When Pd2ZrAl intermetallic in R-3m, No. 166 is calculated with r2SCAN, the theoretical density is 8.12 g cm⁻³, the energy relative to competing phases is 20 meV/atom, the cohesive energy of the solid is 5.20 eV per atom and the D(EF) is 0.50 per eV per atom.